First-principles data

At the PBEsol level, a Nb dopant on a Hf site (Nb(Hf)) (site 1 of 2) in tetragonal ordered Hf₀.₇₅Zr₀.₂₅C (space group P4/mmm) (site fraction 1/12) shows a ΔE_sub of 0.55 eV.

At the PBEsol level, a Co dopant on a Cu site (Co(Cu)) in tetragonal Ba₂CuO₄ (space group I4/mmm) (site fraction 1/5) shows a ΔE_sub of -2.09 eV.

According to PBEsol, I substituting for Se (7-fold site) in Rb2SrSn2Se4 (space group C2/m) (1 in 12) has a ΔE_sub of 0.50 eV.

According to vdW-DF3-opt2, an In dopant on a Bi site (In(Bi)) in cubic Ba₃BiO (space group Pm3̄m) (site fraction 1/8) (remark: doubtful: it includes the strain energy of another functional's geometry) has a ΔE_sub of 0.82 eV.

At the HSE06 level, a Mo dopant on a Ti site (Mo(Ti)) in tetragonal TiNb₂Al₂ (space group P4/mbm) (site fraction 1/6) shows a ΔE_sub of 0.38 eV.

At the LDA level, Cd substituting for Mg in MgLa2GeO6 (space group R-3) (1 in 4) (remark: doubtful: it includes the strain energy of another functional's geometry) shows a ΔE_sub of 4.66 eV.

According to r²SCAN, an Au dopant on a Pt site (Au(Pt)) (next to 8 Pt and 4 Y) in tetragonal YCrPt₆ (space group P4/mmm) (site fraction 1/24) has a ΔE_sub of 0.37 eV.

At the r²SCAN level, Zr substituting for Ti (12-fold site) in Ti3B2 (space group P4/mbm) (1 in 18) shows a ΔE_sub of 0.88 eV.

At the r²SCAN+rVV10 level, a P dopant on a Si site (P(Si)) in trigonal SiSb₄Te₇ (space group P3̄m1) (site fraction 1/4) shows a ΔE_sub of 0.71 eV.

According to r²SCAN+SOC, a Sc dopant on an Ag site (Sc(Ag)) in L12 Pt₃Ag (space group Pm3̄m) (site fraction 1/8) has a ΔE_sub of -4.48 eV.

At the r²SCAN+D3(BJ)-ATM level, Be substituting for Mg (site 1 of 2) in MgBiO3 (space group R3) (1 in 8) shows a ΔE_sub of 2.15 eV.

At the BEEF-vdW level, a Ni dopant on a Zn site (Ni(Zn)) in chalcopyrite zinc silicon phosphide (site fraction 1/8) shows a ΔE_sub of 0.98 eV.

At the HSE06 level, Na substituting for Ag (site 1 of 2) in Rb2Ag2GeS4 (space group C2/c) (1 in 8) (remark: doubtful: it includes the strain energy of another functional's geometry) shows a ΔE_sub of -1.40 eV.

At the PET-MAD-S 1.6 (machine-learned potential) level, an Ag dopant on a Rh site (Ag(Rh)) (next to 12 Nb and 2 Rh) in orthorhombic Nb₁₃Rh₃ (space group Amm2) (site fraction 1/6) shows a ΔE_sub of 1.78 eV.

At the r²SCAN level, Cl substituting for Br in NaBrF2 (space group P63/mmc) (1 in 8) shows a ΔE_sub of 0.37 eV.

At the r²SCAN+SOC level, a Cu dopant on a Zn site (Cu(Zn)) in antiperovskite Ni₃ZnC (site fraction 1/8) shows a ΔE_sub of 0.78 eV.

At the PET-MAD-S 1.6 (machine-learned potential) level, Cu substituting for Pd (site 1 of 3) in Pd3Ni5Ge4 (space group Pm) (1 in 6) shows a ΔE_sub of 0.92 eV.

According to r²SCAN, Li substituting for Pt in L12 TiPt3 (space group Pm-3m) (1 in 24) has a ΔE_sub of 0.45 eV.

According to PBEsol, an Al dopant on a Si site (Al(Si)) (site 4 of 6) in monoclinic Si₆Ge₅Sn (space group Pm) (site fraction 1/24) has a ΔE_sub of 0.57 eV.

According to SevenNet-0 (machine-learned potential), Pt substituting for Pd (15-fold site) in V3Pd4 (space group Cmmm) (1 in 16) has a ΔE_sub of -0.53 eV.

According to r²SCAN+SOC, a Pb dopant on a Si site (Pb(Si)) in tetragonal Nb₅Cu₄Si₄ (space group I4/m) (site fraction 1/12) (remark: doubtful: it includes the strain energy of another functional's geometry) has a ΔE_sub of 3.27 eV.

According to MACE-MPA-0 (machine-learned potential), Ir substituting for Co (next to 5 Si and 3 V) in VCo2Si3 (space group R3m) (1 in 8) has a ΔE_sub of 0.03 eV.

According to HSE06, a Sb dopant on a Bi site (Sb(Bi)) in tetragonal Sr₄PBiO (space group I4mm) (site fraction 1/5) (remark: doubtful: it includes the strain energy of another functional's geometry) has a ΔE_sub of -0.33 eV.

According to r²SCAN, an Ir dopant on a Si site (Ir(Si)) in orthorhombic silicon disulfide (space group Ibam) (site fraction 1/16) (remark: doubtful: it includes the strain energy of another functional's geometry) has a ΔE_sub of 3.34 eV.